MgSO₄ (space group No. 141), (110) surface, 9.3 Å thin film by mTASK → ionization energy 8.30 eV
MgF₂, (110)-oriented slab, about 10 Å thick, with chlorine in place of the outermost fluorine by HISS → ionization energy 7.91 eV
Tl2Te3 (space group C2/c), (010) surface, 9.7 Å film by GGA-PBEsol → ionization energy 4.60 eV
Cs2MnBr6 (space group Fm-3m), (111) surface, 12.2 Å film by HISS → ionization energy 7.23 eV
TlCdInBr6 (space group P312), (11-20) surface, 3.5 Å film by DFT-LDA → ionization energy 7.02 eV
SnGeBi₂Se₅ (space group No. 8), (010) surface, 11.6 Å thin film by SCAN+rVV10 → ionization energy 4.89 eV
Cd₃Se₂Te (space group No. 44), (100) surface, 13.2 Å thin film by HLE17 → ionization energy 6.95 eV
Fr2AsOF5 (space group I4mm), (100) surface, 6.4 Å film by HISS → ionization energy 7.56 eV
V₂AgO₆ (space group No. 2), (100) surface, 3.5 Å thin film by HSE → ionization energy 7.41 eV
ordered Ga₀.₄Al₀.₆N (space group No. 12), (001) surface, 9.2 Å thin film by HSEsol → ionization energy 5.52 eV
Li2TlAsS4 (space group I-42m), (100) surface, 16.5 Å film by DFT-LDA → ionization energy 6.08 eV
PbSn₂Se₂Te (space group No. 156), (11-20) surface, 8.6 Å thin film by HISS+SOC → ionization energy 5.07 eV
Cd₃Hg₂SeTe₄ (space group No. 160), (11-20) surface, 4.5 Å thin film by N12-SX → ionization energy 5.50 eV
MgAs₂O₆ (space group No. 162), (11-20) surface, 9.6 Å thin film by PBEsol+D3(BJ) → ionization energy 7.64 eV
In₃SbS₆ (space group No. 11), (010) surface, 7.7 Å thin film by rMS-RPBEl → ionization energy 6.20 eV
ScBiSe₃ (space group No. 11), (010) surface, 7.9 Å thin film by TASK → ionization energy 5.84 eV